1. TiNbVBi in #139, (100) biaxial strain, ε = +1%: r²SCAN+SOC density of electronic states g(E) within roughly 0.2 eV on either side of the Fermi level 0.713 states/eV per atom
2. NbW in #25: MS-PBEl density of electronic states g(E) within roughly 0.2 eV on either side of the Fermi level 0.914 states/eV per atom
3. HfZr4Ga in #123: LAK density of electronic states g(E) within roughly 0.2 eV on either side of the Fermi level 1.066 states/eV per atom
4. L12 titanium trialuminide in #221, ε_[110] = +1%, uniaxial: HSE12s density of electronic states g(E) within roughly 0.2 eV on either side of the Fermi level 0.499 states/eV per atom, ⟨vF⟩ 5.809 10⁵ m/s, strain-induced change in total energy 0.836 meV/atom, uniaxial stress (tension positive) 1.804 GPa